Calculated properties

## MoGd₂Ra₃O₉ [P-3m1, #164], 155Gd Mössbauer spectroscopy
r²SCAN results
isomer shift against a source in SmPd3 (Gd): 0.40 mm/s
quadrupole coupling (Gd): -0.21 mm/s
field gradient Vzz (Gd): -0.47 ×10²¹ V/m²
field gradient's asymmetry (Gd): 0.00

## LiGdPt4 [F-43m], 155Gd Mössbauer spectrum
r²SCAN results
isomer shift against a source in SmPd3 (Gd): 0.42 mm/s
quadrupole coupling (Gd): 0.00 mm/s

## C₆H₁₀GdN₃O₁₁P₂ [C2/c, #15], 155Gd Mössbauer spectroscopy
r2SCAN+rVV10 results
isomer shift against a source in SmPd3 (Gd): 0.60 mm/s
quadrupole coupling (Gd): 2.85 mm/s
field gradient Vzz (Gd): 6.47 ×10²¹ V/m²
field gradient's asymmetry (Gd): 0.97

## Pt₃GdBa₄O₁₂ [C2/m, #12], 155Gd Mössbauer spectroscopy
r²SCAN results
isomer shift against a source in SmPd3 (Gd): 0.46 mm/s
quadrupole coupling (Gd): -1.76 mm/s
field gradient Vzz (Gd): -4.01 ×10²¹ V/m²
field gradient's asymmetry (Gd): 0.16

## In₂TlMg₃Gd₃ [P-62m, #189], 155Gd Mössbauer spectroscopy
r²SCAN results
isomer shift against a source in SmPd3 (Gd): 0.45 mm/s

## GdCa₂O₃ [P-3m1, #164], 155Gd Mössbauer spectroscopy
r²SCAN results
isomer shift against a source in SmPd3 (Gd): 0.67 mm/s
quadrupole coupling (Gd): -1.56 mm/s
field gradient Vzz (Gd): -3.55 ×10²¹ V/m²
field gradient's asymmetry (Gd): 0.18

## LaGdCu2O4 [P-3m1], 155Gd Mössbauer spectrum
r²SCAN results
isomer shift against a source in SmPd3 (Gd): 0.58 mm/s
quadrupole coupling (Gd): 12.77 mm/s
field gradient Vzz (Gd): 29.0 ×10²¹ V/m²
field gradient's asymmetry (Gd): 0.00

## Mn₂GdRaO₅ [P4/mmm, #123], 155Gd Mössbauer spectroscopy
r²SCAN results
isomer shift against a source in SmPd3 (Gd): 0.57 mm/s
quadrupole coupling (Gd): -0.11 mm/s
field gradient Vzz (Gd): -0.25 ×10²¹ V/m²
field gradient's asymmetry (Gd): 0.00